We ran GGA-PBEsol on the band of the C-H stretch of CH2 bonded to two Mo and O (the lower in wavenumber of 2 such; one mode per cell) at the reacting site after the step OMe* → H2C=O* + H* (earlier: OMe is adsorbed alone) on clean Mo(110) (1.1 nm² cell) (remark: such values missed their lab check in r2SCAN+rVV10; the product may have lower forms) and found that its harmonic vibrational wavenumber ν̃ is 2327 1/cm.

We ran rev-vdW-DF2 on the band of the bend of OH bonded to Si (mixed with the Si-O stretch of OH bonded to Si; motion of the slab's own bonds; the higher in wavenumber of 2 such; one mode per cell) at the reacting site after the step Hf-O-H* + TiCl4 → Hf-O-TiCl3* + HCl (earlier: HfCl4 binds at O-H and loses Cl as HCl, then H2O replaces the grafted group's Cl with OH, releasing HCl (three times)) on hydroxylated α-cristobalite SiO<sub>2</sub>(101) (single silanols, 4.9 OH/nm²) (1.6 nm² cell) (remark: such values missed their lab check in r2SCAN+rVV10; the product may have lower forms) and found that its harmonic vibrational wavenumber ν̃ is 944 1/cm.

When the band of the skeletal bend at C bonded to O and Ru (mixed with the skeletal bend at Ru bonded to six C and O; the 2nd highest in wavenumber of 3 such; 2 modes per cell) at the reacting site after the step Ru(dmbd)(CO)3 → Ru(dmbd)(CO)2* + CO (dmbd = 2,3-dimethylbutadiene) on hydroxylated α-Al<sub>2</sub>O<sub>3</sub>(0001) surface with 15.3 bridging OH groups per nm² (1.4 nm² cell) is calculated with rev-vdW-DF2 (remark: such values missed their lab check in r2SCAN+rVV10; the product may have lower forms; less sure, as it couples to atoms that were held), the intensity-weighted ⟨ν̃_harm⟩ is 508 1/cm.

We ran r2SCAN+rVV10 on the band of the O-H stretch of weakly hydrogen-bonded OH bonded to Si (one mode per cell) on amorphous Si2N2O with 1.7 NH2, 3.4 OH and 3.4 NH per nm² (1.2 nm² cell) (remark: such values missed their lab check in r2SCAN+rVV10; one small patch, and a learned potential made the glass) and found that its harmonic vibrational wavenumber ν̃ is 3750 1/cm and its harmonic wavenumber with deuterium substituted for hydrogen is 2730 1/cm.

We ran r2SCAN+rVV10 on the band of the rock of CH3 bonded to O (2 modes per cell) at the reacting site before the step OMe* → H2C=O* + H* (earlier: OMe is adsorbed alone) on clean Ru(0001) (1.0 nm² cell) (remark: such values missed their lab check in r2SCAN+rVV10) and found that its intensity-weighted ⟨ν̃_harm⟩ is 1155 1/cm and its harmonic wavenumber with deuterium substituted for hydrogen is 900 1/cm.

When a N–Si defect pair (N<sub>O</sub>–Si<sub>Hf</sub>) in orthorhombic hafnium dioxide in Pca2<sub>1</sub>, #29 (charge +1, at a 3-fold site of O, C1 symmetry, local vibrational mode: the 2nd highest of 3, mainly a stretch of O-Si) is calculated with r²SCAN (remark: its lab check passed, but had no case like this), the ω<sub>harm</sub> is 870 1/cm, the harmonic wavenumber for ²⁸Si → ³⁰Si isotopic substitution at the Si atom of the defect is 864 1/cm and the harmonic vibrational frequency with ¹⁸O substituted for ¹⁶O at an O site 1.66 Å from the defect Si atom is 848 1/cm.

When a F–Li defect pair (F<sub>N</sub>–Li<sub>Ga</sub>) in gallium(III) nitride (charge 0, Cs symmetry, local vibrational mode: the 4th highest of 6, in a phonon gap) is calculated with r²SCAN (remark: its lab check passed, but had no case like this), the ω<sub>harm</sub> is 424 1/cm and the ω<sub>harm</sub> (⁶Li substituted for ⁷Li at the defect Li) is 432 1/cm.

We ran GGA-PBEsol on the band of the N-H stretch of weakly hydrogen-bonded NH bonded to two Si (one mode per cell) at the reacting site after the step N-H* + HfCl4 → N-HfCl3* + HCl on β-Si<sub>3</sub>N<sub>4</sub>(0001) with surface densities of 6.0 nm⁻² for NH<sub>2</sub> and 6.0 nm⁻² for NH (1.5 nm² cell) (remark: such values missed their lab check in r2SCAN+rVV10; the product may have lower forms) and found that its harmonic vibrational wavenumber ν̃ is 3383 1/cm.